DFT results

PbCoFe2 (F-43m) by BEEF-vdW -> total magnetic moment per atom 1.5 μ_B/atom